LaPd6Si4 (P-6m2, #187) by r2SCAN meta-GGA => n(Si 3p) per atom summed over filled states 2.8, EF-referenced center of mass of the occupied Si 3p partial DOS -4.22 eV
PaNF (R-3m, #166) by r2SCAN meta-GGA => n(F 2p) per atom summed over filled states 5.4, mean energy of the filled fluorine 2p states measured from the valence band edge -7.89 eV
AcTh2GeN5 (I4/mcm, #140) by r2SCAN meta-GGA => n(Th 5f) per atom summed over filled states 0.7, mean energy of the filled thorium 5f states measured from the valence band edge -1.71 eV, n(Ge 4s) per atom summed over filled states 0.8, mean energy of the filled germanium 4s states measured from the valence band edge -9.87 eV, n(Ge 4p) per atom summed over filled states 1.1, mean energy of the filled germanium 4p states measured from the valence band edge -4.00 eV
Zr2MnB2 (P4/mbm, #127) by r2SCAN meta-GGA => n(Zr 4d) per atom summed over filled states 3.0, EF-referenced center of mass of the occupied Zr 4d partial DOS -2.42 eV, n(Mn 3d) per atom summed over filled states 5.6, EF-referenced center of mass of the occupied Mn 3d partial DOS -2.59 eV, n(B 2p) per atom summed over filled states 2.6, EF-referenced center of mass of the occupied B 2p partial DOS -2.85 eV
C8H20Cu3N2O14P4 (P-1, #2) by r2SCAN+rVV10 => n(N 2p) per atom summed over filled states 3.5, mean energy of the filled nitrogen 2p states measured from the valence band edge -7.38 eV, n(H 1s) per atom summed over filled states 0.6, mean energy of the filled hydrogen 1s states measured from the valence band edge -5.90 eV, n(Cu 3d) per atom summed over filled states 9.2, mean energy of the filled copper 3d states measured from the valence band edge -1.91 eV
CsAlThTe4 (P2_1/m, #11) by r2SCAN+rVV10 => n(Cs 5p) per atom summed over filled states 6.0, mean energy of the filled cesium 5p states measured from the valence band edge -8.69 eV, n(Al 3p) per atom summed over filled states 1.9, n(Th 6d) per atom summed over filled states 2.3, n(Th 5f) per atom summed over filled states 0.6, mean energy of the filled thorium 5f states measured from the valence band edge -1.45 eV
TiNiRuRh (Pmmm, #47) by r2SCAN meta-GGA => n(Ti 3d) per atom summed over filled states 2.8, EF-referenced center of mass of the occupied Ti 3d partial DOS -2.46 eV, n(Ni 3d) per atom summed over filled states 8.7, EF-referenced center of mass of the occupied Ni 3d partial DOS -2.02 eV, n(Ru 4d) per atom summed over filled states 7.4, EF-referenced center of mass of the occupied Ru 4d partial DOS -2.61 eV
RbY2InSe4 (P-6m2, #187) by r2SCAN+rVV10 => n(Rb 4p) per atom summed over filled states 6.0, mean energy of the filled rubidium 4p states measured from the valence band edge -11.39 eV, n(Y 4d) per atom summed over filled states 1.8, n(In 5s) per atom summed over filled states 1.9, mean energy of the filled indium 5s states measured from the valence band edge -3.07 eV, n(In 5p) per atom summed over filled states 0.9